Computed values

crystal	symmetry	system	theory	remark	result
Ag2Al	I4/mmm	-	hybrid DFT (HSE06)	-	formation energy from the elements -0.07 eV per atom
trigonal Ta2TiSiC4	#156	-	DFT (PBEsol)	without LO-TO splitting	maximum zone-center phonon frequency (no LO-TO splitting) 715 cm^-1
In3Tl3AlAs7	R3m	-	DFT (PBEsol)	-	volume per atom 28.2 Å3/atom
In3Al2N4As	R3m	-	DFT (PBEsol)	-	formation energy from the elements -0.28 eV per atom
monoclinic Ba2SiF8	#12	-	SevenNet-0 (machine-learned potential)	-	minimum optical phonon frequency ω_min at the Γ point (imaginary modes negative) 56.61 cm^-1
rhombohedral ordered Cd0.4Zn0.6Se0.2Te0.8	#160	-	DFT (PBEsol)	-	compression modulus 48 GPa
tetragonal ordered HgS0.75Se0.25	#139	at the lattice parameters of Cd4S3Se	DFT (r2SCAN)	-	DOS near E_F (about ±0.2 eV) 0.425 states/eV per atom
B2 RhAl	#221	-1% biaxial strain parallel to (111)	PBEsol+DMFT	-	long-time d-shell moment in the paramagnet (maximum over sites) 0.047 μ_B; max. instantaneous d moment 1.117 μ_B; mass enhancement factor 1.069
tetragonal Ti3Ni2Ga intermetallic	#123	-	AM05	-	DOS near E_F (about ±0.2 eV) 1.092 states/eV per atom
monoclinic ordered Hf0.5Zr0.5SeTe	#8	+1.5% biaxial strain parallel to (100)	r²SCAN+D3(BJ)	-	computed E_gap 0.18 eV
orthorhombic rubidium palladium platinum hydride Rb4PdPtH4	#65	at the lattice parameters of Cs4PdPtH4	hybrid DFT (HSE06)	-	computed direct gap E_g,dir 1.802 eV
tetragonal TiNbCN	#123	-	DFT (r2SCAN)	-	formation energy from the elements -1.28 eV per atom